| compound | symmetry | theory | net magnetization [μB/atom] |
|---|---|---|---|
| As1 Mn1 Na1 | P-62m | r2SCAN meta-GGA | 0.00 |
| Ga1 Mo1 Sb1 | P4/nmm | r2SCAN meta-GGA | 0.00 |
| La1 Pt1 | Cmcm | DFT (PBE) | 0.00 |
| In1 O2 Tl1 | R-3m | r2SCANh | 0.00 |
| Gd1 Pd1 Pt2 | P4/mmm | r2SCAN meta-GGA | 0.00 |
| LiAu5O8 | P-4m2 | r2SCAN meta-GGA | 0.00 |
| Au3 Hf1 Na1 Se4 | P-43m | r2SCAN+rVV10 | 0.00 |
| P2 S6 Sn1 | R3 | rev-vdW-DF2 | 0.00 |